| formula | symmetry | case | method | valence band maximum below the vacuum level [eV] |
|---|---|---|---|---|
| Bi4S3Se3 | Pm | sheet, 1 layer | rVV10 | 5.49 |